[r2SCAN+rVV10] Sr4OBr6 (P6_3mc): energy above hull = 0.0 meV/atom, cohesive energy = 4.37 eV/atom, density = 4.46 g/cm³; vs measured: density = 4.47 g/cm³ (hexagonal, X-ray density)